First-principles data

rhombohedral Al3AsIn4Sb6 (R3m, #160) was studied in r2SCAN+D3(BJ)-ATM (remark: doubtful: the gap is so narrow that the bands may be crossed or inverted), where its calculated band gap equals 0.05 eV.
orthorhombic AlAs2In3P2 (Pmm2, #25) was studied in HSE12s, where its calculated band gap equals 1.36 eV.
Within vdW-DF, hexagonal NiPdV (P-6m2, #187) is found to have a calculated band gap of 0.00 eV.
Within GLLB-SC, Rh2O3(II)-type gallium(III) oxide (+1% biaxial strain in the (010) plane, other dimensions held) is found to have a calculated band gap of 4.45 eV. Measurements on unstrained Ga2O3 (β, C2/m) find a band gap of 4.8 eV (298 K).
Within DFT-PBEsol, InAl4N4As (R3m) is found to have a calculated band gap of 0.00 eV.
monoclinic Se6Sn2Zr (C2/m, #12) was studied in r2SCAN+D3(BJ), where its calculated band gap equals 0.31 eV.
TaCuRhZn (I-4m2) was studied in DFT-PBEsol, where its calculated band gap equals 0.00 eV.
Within SCAN, hexagonal Au2HgScSi2 (P-6m2, #187) is found to have a calculated band gap of 0.00 eV.
GaB3P4 (Cm) was studied in DFT-HSE06, where its calculated band gap equals 1.14 eV.
cubic PoS3Sr4 (Pm-3m, #221) was studied in DFT-HSE06, where its calculated band gap equals 2.97 eV.
tetragonal BaN2Ti (I-42d, #122) (at 10 GPa) was studied in TASK, where its calculated band gap equals 2.75 eV.
Within HSE06+D3(BJ), rhombohedral Al2NP (R3m, #160) (-3.6% biaxial strain in the (0001) plane) is found to have a calculated band gap of 0.00 eV.